Task: estimate the r²SCAN+rVV10 result for the (001) surface of Ba2SnO4 (I4/mmm) (20.2 Å film).
Answer: E_vac − E_CBM 1.11 eV